We ran r2SCAN+rVV10 on RbI2Br (space group P2_13) and found that its mean atomic volume is 41.3 Å³/atom.
When TcSBr (space group F-43m) (without spin polarization) is calculated with r2SCAN+rVV10, the formation enthalpy is -0.57 eV per atom.
When K3TiAs2 (space group Ibam) is calculated with DFT-r2SCAN, the total magnetic moment per atom is 0.17 Bohr magnetons per atom.
When SbTeCl (space group P3m1) is calculated with diffusion Monte Carlo on cohesion (with LDA's fixed nodes), the cohesive energy E_coh from diffusion quantum Monte Carlo is 2.57 eV per atom.
We ran DFT-r2SCAN on ScZnCsTe3 (space group Cmcm) and found that its formation enthalpy is -1.20 eV per atom.
We ran DFT-r2SCAN on PdWO4 (space group C2/c) and found that its mean atomic volume is 13.4 Å³/atom.
When perovskite MnRbF3 (element: Mn) is calculated with r2SCAN+U+V, the average Hubbard interaction ⟨U⟩ by the linear-response (LR) method at the r2SCAN level is 4.98 eV and the metal–ligand ⟨V⟩ (LR, r2SCAN) is 1.51 eV.
When Pd2YGe (space group Pnma) is calculated with DFT-PBE, the mean atomic volume is 18.6 Å³/atom.